1. NH3-facilitated reaction of water with SiH(SiH3)2-SiH3 (a silicon cluster model) that breaks the Si–Si bond in aqueous solution, plus 3 explicit H2O, etchant conc. 1 M, proceeding associatively: PBE0-D3(BJ)/SMD//B3LYP-D4 (remark: this method missed its lab check) complexation free energy at 25 °C (reactant complex minus separated reactants) 29.4 kJ mol⁻¹, ΔG‡(TS1) vs. separated reactants (Si–O formation, 25 °C) 82.0 kJ mol⁻¹, ΔG of the first intermediate (adduct) vs. separated reactants at 25 °C 69.5 kJ mol⁻¹, relative Gibbs energy of TS2 (Si-Si cleavage, 25 °C, separated reactants = 0) 100.0 kJ mol⁻¹, Gibbs energy of the 2nd intermediate with respect to the infinitely separated reactants at 25 °C (bond ruptured, new group attached to the centre) 84.2 kJ mol⁻¹, Gibbs free energy of TS3 (H transfer) relative to the separated reactants at 25 °C 84.9 kJ mol⁻¹
2. gas-phase dissociative electron attachment e⁻ + SnEtCl → SnCl + C2H5⁻: B2GP-PLYP-D3(BJ)//ωB97X-D3(BJ) (remark: not checked against measurements) Eth (thermochemical, 0 K) 2.49 eV
3. amorphous Si3N4 surface with 4.3 F atoms and 4.3 NH groups per nm², reaction Ru(tmm)(CO)3 → RuC7H6O3* (in which the surface's Si-N bond parts; Ru(tmm)(CO)3 = tricarbonyl(trimethylenemethane)ruthenium), A = 1.16 nm² per cell: HSE06-D3(BJ)//r²SCAN+rVV10 (remark: not checked against measurements; its edge-sharing tetrahedra may be unusually reactive; one patch of a glass that a learned potential made; the slab has a lower form) reaction energy with the products still adsorbed, referenced to the separated reactants -0.29 eV
4. monoclinic HfO2 in P21/c, interstitial H, in its lowest form at each charge: r2SCAN (remark: not checked against measurements) relaxation volume for q = +1, EF at the VBM -0.1 Å3, relaxation volume in charge state +1 with the Fermi level at the conduction band minimum 0.8 Å3, rate of change of the formation energy with equibiaxial tensile strain in (001), charge +1, Fermi level at the top of the valence band -34 meV/%, first derivative of the defect formation energy with respect to tensile strain, [100] uniaxial stress, q = +1, Fermi level pinned at the top of the valence band 24 meV/%
5. gas-phase reaction SiH(NMe2)3 → SiH2(NMe2)2 + MeN=CH2: r²SCAN-D4//PBE0-D3(BJ) (remark: not checked against measurements) enthalpy change of the reaction at 298 K 165.6 kJ mol⁻¹
6. single O2 molecule in an interstitial position in low-density (5.53 g/cm³) amorphous InGaZnO4, void-adjacent site where it sits as triplet O2 in charge state 0, one O not bonded to any metal, the other bonded to Zn at 2.38 Å: r2SCAN (remark: a learned potential made the glass; not checked against measurements, and a related check on crystals missed; one site in one model; in a larger cell the conduction band may take its electrons) charge-state transition level (0/-) under the CBM 0.28 eV, charge-state transition level (-/2-) under the CBM 0.03 eV
7. molybdenum cluster (n = 6) on a monolayer MoS2 support, unreacted with the surface: HSE06+D3(BJ)//r²SCAN+rVV10 (remark: the same calculation in r2SCAN+rVV10 missed its lab check) energy of the heaped or upright form less the flat-lying form -1.86 eV
8. CH2NH* → CH2N* + H* on Co(0001): optB88-vdW//rev-vdW-DF2 (remark: not checked against measurements) ΔrE for separately adsorbed species -0.48 eV